Calculated properties

When the gas-phase dissociative electron attachment e⁻ + GaMe2(SiH3) → GaMe2 + SiH3⁻ is calculated with B2GP-PLYP-D3(BJ)//ωB97X-D3(BJ) (remark: not checked against measurements), the 0 K thermochemical threshold energy is 1.70 eV.

When SiHCl* → SiH* + Cl* on Co/Si-terminated CoSi(100) is calculated with harmonic transition-state theory on r2SCAN+rVV10//rev-vdW-DF2 (remark: the same calculation in rev-vdW-DF2 missed its lab check on barriers; the slab's lower magnetic state isn't used), the log10 kf(200 °C) in s⁻¹ is 10.5, the log10 kf(300 °C) in s⁻¹ is 10.9, the log10 kf(400 °C) in s⁻¹ is 11.1 and the log10 kb (s⁻¹ per site, unit coverages) at 300 °C is 11.8.

We ran HSE06-D3(BJ)//r2SCAN+rVV10 on the reaction Ru(C6H6)(chd·H)* + H2 → RuH(C6H6)(chd·H)* + H* (with that H on an atom that held the fragment) on methylated amorphous SiO2 (a model of SiOCH), with 2.8 Si-CH3 and 1.4 OH per nm², carrying the product of O-H* + Ru(C6H6)(chd) → O-Ru(C6H6)(chd·H)* (simulation cell cross-section 1.45 nm²) (remark: not checked against measurements; a lower path may exist; one patch of a glass that a learned potential made; the slab may have a lower form) and found that its barrier height measured from the adsorbed state is 1.29 eV and its ΔE‡ relative to the separated reactants is 1.20 eV.

When a surface Co atom (bonded to 9 Co, and to 2 C of the adsorbate; 0.2 Å above the adsorbate-free surface's top heavy atom) beside reacted EtI (split into C2H5 (on Co) and I (on Co)) on bare Co(0001) (coverage 1.19 per nm²) is calculated with PBEsol ΔSCF on r2SCAN+rVV10 geometries (remark: its lab check passed, but had no case like this; other products may be lower; about the mean of a spin-split line), the Co 2p3/2 core-level shift with respect to the substrate line is -0.12 eV.

We ran PBEsol + Boltzmann transport with a constant mean free path on SnRhZr (space group No. 190) (relaxed using the r2SCAN functional) (remark: the same calculation in r2SCAN missed its lab check; so anisotropic that a polycrystal's value can lie far from the mean) and found that its low-field Hall coefficient R0 for H ∥ a at T = 295 K is -9.17 ×10⁻¹⁰ m³/C, its ordinary Hall resistivity per unit field ρH/B at 295 K for weak B along c (negative for electron-like conduction) is -16.7 ×10⁻¹⁰ m³/C and its direction-averaged ordinary low-field Hall coefficient RH at 295 K (negative for electrons) is -11.7 ×10⁻¹⁰ m³/C.

We ran rev-vdW-DF2 on Ir(C2H5)F5 adsorbed on Al/Ir-terminated IrAl(110) (remark: this method missed its lab check) and found that its ΔE_form (ref. Ir(s), CH4(g), HF(g), H2(g)) is 2.53 eV.

We ran RPBE//r2SCAN+rVV10 on the reaction O-H* + (O)2MoCl3* → (O)3MoCl2* + HCl (later ligand exchange; following O-H* + MoCl5 → O-MoCl4* + HCl and then O-H* + O-MoCl4* → (O)2MoCl3* + HCl; the grafted Mo is bonded to two O and one OH of the surface) on hydroxylated α-Al2O3(0001), with 15.3 bridging OH per nm² (1.37 nm² cell) (remark: not checked against measurements) and found that its desorption energy of the gaseous product is 0.11 eV.

When a vacuum-separated ZrO2 (100) slab containing 6 cation planes and constructed from the non-centrosymmetric orthorhombic structure (space group Pca2_1) (unpassivated surfaces, 1×2 lateral cell, c as the polar axis) is calculated with one-shot HSE06 on r2SCAN+rVV10 orbitals and geometries (remark: not checked against measurements; the k-mesh can miss a band edge), the ionization energy averaged over both surfaces is 8.34 eV, the mean electron affinity of the two faces is 3.12 eV and the theoretical band gap (counting any surface states) is 5.21 eV.

When the reaction Hf* + 4 Cl* + 2 HNMe2(g) → Hf vacancy + HfCl2(NMe2)2(g) + 2 HCl(g) at a top Hf atom (originally bonded to 4 O and 3 Cl) on chlorinated monoclinic HfO2(-111), with 9.2 Cl per nm² (1.31 nm² cell) is calculated with HSE06-D3(BJ)//r2SCAN+rVV10 (remark: r2SCAN+rVV10 missed its lab check on which materials etch; includes the strain of a crowded layer; may include a rearrangement of the surface), the ΔE_overall per atom removed is 3.52 eV.

We ran transition-state theory on optB88-vdW//r2SCAN+rVV10 on the reaction RuO4 → RuO3* + O* at a full inhibitor layer of acetic acid (bound by AcOH → C2H3O2* + ½ H2; 7.6 per nm²), less one molecule per cell, on clean (0001) facet of Ru (at a gas pressure of 10 Pa, in a 1.57 nm² simulation cell) (remark: not checked against measurements; with estimated vibrations) and found that its lg(k_rev/s⁻¹), T = 250 °C is 9.5.

When wurtzite AlN with Sc on 50% of the cation sites ((0001) film at -3% biaxial strain, one quasi-random Al24Sc24N48 cell, uniform polarization reversal through the layered hexagonal structure) is calculated with HSE06 on r2SCAN+rVV10 geometries, the theoretical band gap (at the transition state) is 2.02 eV.

When Cd-substituted wurtzite ZnO (50% cation-site substitution) (σ = 0, Zn24Cd24O48 SQS (one configuration), homogeneous P reversal, wurtzite → h-BN-like → inverted wurtzite) is calculated with HSE06 on r2SCAN+rVV10 geometries (remark: not checked against measurements), the polarization reversal barrier is 86.8 meV per formula unit.

We ran DFT-r2SCAN on Sn substituting for Ru at the Σ3 (112)[1-10] symmetric tilt grain boundary in CsCl-type RuAl (substituting on the most open Ru site, one solute atom per 0.87 nm²) (remark: not checked against measurements; the host has moments that may be an artifact) and found that its segregation energy E_seg (zero: solute substituting in bulk RuAl, negative: bound) is -0.35 eV.

We ran DFT-PBEsol on Lu-substituted wurtzite GaN (16.7% cation-site substitution) ((0001) thin film under -1% biaxial strain, one quasirandom Ga40Lu8N48 supercell) (remark: not checked against measurements) and found that its electromechanical coupling factor kt² is 2.9 %.

When one HF molecule in hydrogenated amorphous silicon carbonitride (SiCN:H) with 21% H (modelled as Si46N32C26H28) (at one cell's bottleneck, in a ring of 10 Si, 4 C and 6 N atoms, centred 2.23 Å from the nearest atom of the undisturbed glass, closest contact H to H 2.03 Å, at the transition state) is calculated with r2SCAN+rVV10 (remark: the glass is a bond-switching model; for the intact gas, which may also react with the glass), the Bader charge q_mol of the molecule is -0.04 e, the bond length of the molecule is 0.942 Å, the displacement of the most displaced atom of the amorphous host is 0.20 Å and the strain energy of the glass network is 0.05 eV.

When the etch step *NH + HBr(g) → Br (on 1 Ga) + *NH-H (HBr splitting its H-Br bond) on GaN(10-10), with one F on each top Ga and one H on each top N (0.99 nm² cell) is calculated with HSE06-D3(BJ)//r2SCAN+rVV10 (remark: not checked against measurements), the adsorption energy of the pre-reaction complex (negative if exothermic) is -0.51 eV and the ΔE (separated reactants → product) is 0.83 eV.

When the reaction [C4H10N]* + MoCl5 → Cl* + [C4H10N]MoCl4 at a full inhibitor layer of butylamine (bound by BuNH2 → C4H10N* + ½ H2; 6.1 per nm²) on clean (110) facet of W (at a gas pressure of 10 Pa, in a 1.48 nm² simulation cell) is calculated with transition-state theory on rev-vdW-DF2//r2SCAN+rVV10 (remark: not checked against measurements; each molecule is taken to wait as the bound ion; from a constrained structure, not a true saddle; the top may be a constrained point on the way into the layer; with estimated vibrations), the log10 of the reaction probability per surface collision at 400 °C is -11.2.

We ran DFT-HSE06 on a complex of nitrogen at a substitutional site and interstitial oxygen in diamond cubic silicon (charge 0, spin 1/2, about C1 symmetry, nucleus: O with 2 Si at 1.62 to 1.64 Å, part of the defect, 3.65 Å from the atom with the most spin) and found that its Fermi contact hyperfine coupling a_iso of ¹⁷O is -2.04 MHz, its anisotropic ¹⁷O hyperfine coupling constant b (A∥ = a + 2b) is -0.74 MHz, its ¹⁷O quadrupolar coupling constant CQ is -5.11 MHz, its quadrupolar asymmetry parameter ηQ is 0.31, its Voronoi atomic spin population ρ is 0.008 electrons and its PAW-sphere p spin population of the atom is 0.003 electrons.

We ran ωB97M-V//r2SCAN+rVV10 on benzaldehyde adsorbed on 4H-SiC(0001), with one OH on each top Si atom (molecular adsorption, coverage 1.02 nm⁻²) (remark: not checked against measurements; an idealized termination) and found that its adsorption energy, negative when adsorption is favourable is -0.67 eV.

When Na interstitial in a-CaMgSi2O6 (EF at midgap) is calculated with DD-PBE0 on r2SCAN geometries (remark: not checked against measurements; a learned potential made the glass), the energetically favored charge state is 1 e.

When the gas-phase reaction BHEt2 → BEt2 + H is calculated with a collision-limit estimate on ωB97M(2)//PBE0-D3(BJ) (remark: not checked against measurements), the maximum possible log10 k∞ at 200 °C, k∞ in s⁻¹ is -31.2, the maximum possible log10 k∞ at 300 °C, k∞ in s⁻¹ is -22.8 and the maximum possible log10 k∞ at 400 °C, k∞ in s⁻¹ is -16.9.

We ran r2SCAN + defect scattering theory on antimony at a substitutional site in aluminum (space group No. 225) and found that its specific residual resistivity (dilute limit) is 1.20 μΩ cm per at.%.

When Er-substituted wurtzite AlN (8.33% cation-site substitution) (σ = 0, Al44Er4N48 SQS (one configuration), homogeneous P reversal, wurtzite → h-BN-like → inverted wurtzite) is calculated with r2SCAN+rVV10 (remark: this method missed its lab check; real films switch at far lower fields), the ideal coercive field from the steepest point of the switching energy profile, forward is 28.6 MV/cm and the intrinsic coercive field for backward switching, from the steepest slope of the energy path is 28.5 MV/cm.

When the reaction BuSH → SBu* + H* (by S-H scission; BuSH = butanethiol) on bare CoSi2(111) with the surface stacking sequence Si/Co/Si (simulation cell cross-section 1.10 nm²) is calculated with r2SCAN+rVV10, the dTS(S–H) of the bond cleaved in the reaction is 1.59 Å, the lower bound on ν_imag of the transition state is 818 cm-1 and the ZPE contribution to the energy of the transition state measured from the separated reactants is -0.10 eV.

We ran HSE06 on r2SCAN geometries on a Zn atom (bonded to 4 O; 2.43 Å from the defect) at interstitial H (charge -1; as a hydroxyl; nearest metals Zn at 2.4 Å, Zn at 2.4 Å, Zn at 2.5 Å, Zn at 2.5 Å and Ga at 2.6 Å) in a-InGaZnO4 at a low density of 4.75 g/cm³ (remark: such values missed their lab check; a learned potential made the glass; it may ionize in a larger cell; metals trap two of the electrons, and in HSE06 such forms are almost never as stable as charge +1) and found that its ⁶⁷Zn quadrupole coupling constant (C_Q) is -21.2 MHz.

We ran RPBE//rev-vdW-DF2 on the Langmuir–Hinshelwood step cyclo[C(CHCH3)CHCH(O)CHCHCH](a) + O(a) → cyclo[C(CHCH2)CHCH(O)CHCHCH](a) + OH(a) over Mo(111) and found that its ETS − EIS, with the reactants adsorbed separately as the initial state is 0.80 eV.

When polar orthorhombic (Pca21) ZrO2 with Ge on 6.25% of the cation sites ((111) film at -1% biaxial strain, one quasi-random Zr30Ge2O64 cell, single domain, axis 1 the long one and 3 along the polarization as counted from fluorite) is calculated with DFT (LDA) (remark: not checked against measurements), the 33 component of the piezoelectric stress tensor e is -2.38 C/m2, the 31 component of the piezoelectric stress tensor e is -1.70 C/m2, the 32 component of the piezoelectric stress tensor e is -2.27 C/m2, the 15 component of the piezoelectric stress tensor e is -0.25 C/m2 and the 24 component of the piezoelectric stress tensor e is 1.00 C/m2.

We ran r2SCAN+rVV10 on a shorted capacitor of wurtzite AlN (0001) between W(110) electrodes (6 cation planes thick, bcc W strained to fit the film, abrupt single-domain model, planes counted from the interface that the polarization points away from) (remark: not checked against measurements) and found that its out-of-plane polar displacement of cations relative to anions in cation layer 1 is 0.61 Å, its out-of-plane polar displacement of cations relative to anions in cation layer 2 is 0.60 Å, its out-of-plane polar displacement of cations relative to anions in cation layer 3 is 0.60 Å, its out-of-plane polar displacement of cations relative to anions in cation layer 4 is 0.61 Å, its out-of-plane polar displacement of cations relative to anions in cation layer 5 is 0.61 Å and its out-of-plane polar displacement of cations relative to anions in cation layer 6 is 0.64 Å.

When GaN in the P63mc structure containing 6.1×10²⁰ tellurium impurities per cubic centimeter on 1.39% of the nitrogen lattice positions (neutral dopants arranged periodically, fixed undoped r2SCAN cell, without spin-orbit interaction) is calculated with LAK on r2SCAN geometries (remark: the same calculation in HSE06 missed its lab check), the theoretical Eg(doped) − Eg(undoped), taken between host-like band edges is -0.059 eV.

When a 4-atom Mn cluster on graphene (lowest form found, unreacted with the surface) is calculated with r2SCAN+rVV10 (remark: this method missed its lab check), the average adatom–adatom binding energy per atom of the cluster, isolated-adatom reference (positive = attractive) is 0.88 eV, the detachment energy of one atom to an isolated adatom is 1.28 eV, the binding energy per atom relative to free atoms (positive = bound) is 1.29 eV and the energy to split into supported clusters of 2 and 2 atoms is 2.02 eV.

When Pd2Nb (space group No. 71) (a is the shortest and c the longest lattice vector) is calculated with RPBE + Boltzmann transport with electron-phonon scattering (remark: the same calculation in r2SCAN missed its lab check), the a-axis phonon-limited resistivity at 295 K is 11.2 μΩ cm, the b-axis phonon-limited resistivity at 295 K is 11.8 μΩ cm, the electrical resistivity due to phonon scattering at 295 K, current along c is 22.7 μΩ cm, the phonon-limited electrical resistivity at 295 K from the direction-averaged conductivity is 13.8 μΩ cm and the λ_mfp at 295 K, from ρλ/ρe-ph is 6.59 nm.

When the gas-phase ion-pair formation e⁻ + TaH2Cl2 → TaHCl2⁺ + H⁻ + e⁻ is calculated with ωB97M-V//ωB97X-D3(BJ) (remark: not checked against measurements), the 0 K thermochemical threshold energy is 10.08 eV.